According to r2SCAN meta-GGA, Sc3InSe6 [R3] has a shear modulus μ of 28 GPa and a Young modulus of 75 GPa.

According to r2SCAN meta-GGA, the (110) surface of Y3As2Te [I4/mmm] has a specific surface energy of 0.6 J/m².

According to r2SCAN meta-GGA, L12 Ni3Al (treated as non-magnetic) has a density of 7.73 g cm⁻³, an E_coh per atom of 4.78 eV atom⁻¹ and a total density of states (TDOS) at E_F of 1.291 per eV per atom. In experiments on Ni3Al (L1_2, Pm-3m), the cohesive energy is 4.62 eV per atom. In experiments on Ni3Al (Pm-3m), the density is 7.5 g/cm³.

At the r2SCAN meta-GGA level, ZrAgZn [I4mm] (remark: the magnetic order is undecided) shows a maximum magnetic moment on an individual atom of 0.38 μ_B, a saturation magnetization of 0.00 T, a spin polarization ratio at the Fermi energy (absolute value) of 0.00 % and an energy gain of the FM state over the most stable alternative spin configuration of -1 meV per magnetic atom.

According to r2SCAN+DMFT at 600 K with a fixed double counting, Hf2ReMn3 [P63/mmc] has a relative change in resistivity for a tenfold reduction in the assumed scattering rate of 41 %, a DMFT power factor in the paramagnetic state at 600 K of 0.0 μW/(cm K²) and a paramagnetic-state electron thermal conductivity at 600 K from dynamical mean-field theory of 15.7 W m⁻¹ K⁻¹.

At the r2SCANh, of the electrons alone, at long wavelengths level, wurtz-stannite Ag2CdGeS4 shows an optical anisotropy Δn of 0.080 and a refr. index of 2.404.

At the r2SCAN meta-GGA level, the (11-20) surface of 2H-GaP shows a specific surface energy of 0.8 J/m². Experimentally, GaP (F-43m) has a surface energy of 2 J/m² (single crystal, (111) face, indentation bend fracture).

According to r2SCAN+rVV10, Ra3SbO [Pm-3m] has a total magnetic moment per atom of 0.0 μB per atom.

At the HSE06 hybrid DFT level, Cd3BeSe4 [I-42m] shows a theoretical smallest direct gap of 2.02 eV, a density of 5.42 g cm⁻³ and a ΔE vs. competing phases of 29 meV atom⁻¹.

At the DFT (PBEsol) level, Sc3Sb2Se [Immm] shows a density of 5.54 g cm⁻³, a ΔE vs. competing phases of 17 meV atom⁻¹ and a total density of states (TDOS) at E_F of 0.38 per eV per atom.

According to r2SCAN meta-GGA, Sm5Zn [Cmcm] has a density of 7.37 g cm⁻³ and a total density of states (TDOS) at E_F of 0.97 per eV per atom.

At the r2SCAN meta-GGA level, the (111) surface of ordered TiIn0.2Al0.8 [P4/mmm] shows a specific surface energy of 1.8 J/m².

According to r2SCAN meta-GGA, AgCuZnGeTe4 [I-4] (temperature: 300, grain: 20) has a LTC in the direction of easiest heat flow at 300 K from the phonon Boltzmann equation at the r2SCAN level of 3.71 W m⁻¹ K⁻¹, a directionally averaged lattice thermal conductivity κ_l at 300 K for a monoisotopic composition (Peierls–Boltzmann equation, r2SCAN) of 3.67 W m⁻¹ K⁻¹, a four-phonon scattering fraction for heat-carrying modes at 300 K from the Boltzmann transport equation with r2SCAN of 19.6 %, a cutoff MFP giving half of the total lattice thermal conductivity at 300 K by the BTE with the r2SCAN meta-GGA of 97.4 nm, an aa component of the lattice thermal conductivity tensor at 300 K (BTE with r2SCAN force constants) of 3.71 W m⁻¹ K⁻¹ and a lattice thermal conductivity along the b axis at 300 K (BTE, r2SCAN) of 3.71 W m⁻¹ K⁻¹.

According to r2SCAN meta-GGA, the (211) surface of HfVMo [Imma] has a specific surface energy of 2.6 J/m².

According to r2SCAN meta-GGA, InGa2N3 [Cmc21] has a shear modulus μ of 90 GPa and a Young modulus of 232 GPa.

According to r2SCAN+rVV10, Zn3TeS2 [Fdd2] has a shear modulus μ of 31 GPa and a Young modulus of 82 GPa.

According to rev-vdW-DF2, Mg2In2Te5 [P-3m1] has a density of 5.17 g cm⁻³ and a ΔE vs. competing phases of 19 meV atom⁻¹.

At the r2SCAN meta-GGA level, the (150) surface of MgRu2P [Cmcm] shows a specific surface energy of 1.7 J/m².

At the r2SCAN meta-GGA level, the (111) surface of Heusler Pd2ZrAl shows a specific surface energy of 1.7 J/m².

According to r2SCAN, from the optical spectrum, LiMgZr [P4/nmm] has a plasma frequency of the Drude term of 3.87 eV.

According to r2SCAN, for the best-conducting or the mean polarisation, Y2Mo2Si2C [C2/m] (remark: above a zero of ε1 at 0.36 eV that is too damped to count) has a lowest plasmon energy for the most conductive or the average polarisation of 17.68 eV.

According to r2SCAN+rVV10, LiAcBi [P4/nmm] has a total magnetic moment per atom of 0.0 μB per atom.

According to HSE06 hybrid DFT, Cu2Ga2Te3Se [C2] has a theoretical smallest direct gap of 1.32 eV.

At the r2SCAN meta-GGA level, Zr3Te4S2 [P3m1] shows a total magnetic moment per atom of 0.0 μB per atom.

At the r2SCAN, harmonic level, CaPd2Ga [Pnma] shows a min ω_opt(Γ) (r2SCAN, < 0 if imaginary) of -29 1/cm, a r2SCAN wavenumber of the highest optical mode at Γ excluding the non-analytical term of 240 1/cm, a r2SCAN minimum phonon frequency ω_min over cell-doubling modes (< 0 if imaginary) of 4 1/cm, a r²SCAN minimum phonon frequency (negative if imaginary, otherwise set to 0) of -29 1/cm and a highest frequency in the r²SCAN phonon dispersion of 242 1/cm.

At the r2SCAN meta-GGA level, Li4Ta3NbO12 [R3] shows an aa component of the lattice thermal conductivity tensor at 300 K (BTE with r2SCAN force constants) of 4.28 W m⁻¹ K⁻¹, a lattice thermal conductivity along the b axis at 300 K (BTE, r2SCAN) of 4.28 W m⁻¹ K⁻¹, a lattice thermal conductivity along the c axis at 300 K (BTE, r2SCAN) of 5.19 W m⁻¹ K⁻¹, a cutoff MFP giving half of the total lattice thermal conductivity at 300 K by the BTE with the r2SCAN meta-GGA of 23.6 nm, a directionally averaged lattice thermal conductivity κ_l at 300 K for a monoisotopic composition (Peierls–Boltzmann equation, r2SCAN) of 4.60 W m⁻¹ K⁻¹ and a four-phonon scattering fraction for heat-carrying modes at 300 K from the Boltzmann transport equation with r2SCAN of 6.0 %.

According to isotropic Eliashberg theory in r2SCAN, Ru4Rh5 [I4/mmm] has a superconducting transition temperature from isotropic Eliashberg theory of 1.1 K.

According to DD-r2SCANH with spin-orbit coupling, Cu2InAlSe3S [P1] has a theoretical E_g of 1.6 eV.

According to r2SCAN meta-GGA, YbAgSi [P-62m] has a density of 8.65 g cm⁻³, a ΔE vs. competing phases of 19 meV atom⁻¹, an E_coh per atom of 3.67 eV atom⁻¹ and a total density of states (TDOS) at E_F of 1.74 per eV per atom.

According to DD-RSH-CAM with spin-orbit coupling, wurtz-stannite AgCd2GaS4 has a theoretical energy by which the lowest direct gap exceeds the band gap with the DD-RSH-CAM functional of 0.00 eV.

According to r2SCAN meta-GGA, AgAuSe2 [P21/c] has a shear modulus μ of 14 GPa and a Young modulus of 38 GPa.

At the r2SCAN with the coupling to phonons level, TiGaGe [Cmcm] shows a r2SCAN electronic specific heat coefficient γ, including any spin-orbit correction of 4.97 mJ/(mol K²).